Computed values

At the r²SCAN+rVV10 level, a Ge substitutional on Bi in monoclinic Ba$_{2}$BiNbO$_{6}$ (C2/c, no. 15) (1 of 4 replaced) (remark: doubtful: it includes the strain energy of another functional's geometry) shows a substitution energy of 0.21 eV.

At the r²SCAN level, the (001) surface of Pt3Si (Pnma) (11.0 Å film) shows an electron work function of 5.10 eV.